[optPBE-vdW] Al4FeLa (Pmma), (001) surface plane, 6.9 Å thin film: DOS within ~0.2 eV of EF = 0.767 states/eV per atom, spin polarisation in the vicinity of the Fermi level = -21.21 %, highest spin magnetic moment among all atomic sites = 1.285 Bohr magnetons